DFT results

| Formula | Symmetry | System | Functional | N(E) within ~0.4 eV of EF [states/eV per atom] |
|---|---|---|---|---|
| Rb2AgBr3Cl | Amm2 | point defect V_{Ag} (q = 0), 28-atom host supercell | AM05 | 0.530 |
| A15 Ta3Au | - | vanadium at the gold position, dopant: V, 6.25% | DFT-HSE06 | 0.785 |
| Ir2PdSi2 | P4/mbm | - | DFT-r2SCAN | 0.321 |
| Mg4In3Al | P4/mmm | - | vdW-DF-cx | 0.379 |